First-principles data

PBE+U gives AgCoO6Sn2 in C222 a lattice constant a of 6.188 Å, a lattice parameter b of 10.49 Å and a c-axis lattice parameter of 6.236 Å.